Computed values

PBE gives tetragonal IrPd [P4/mmm] an atomic volume of 14.8 A^3/atom.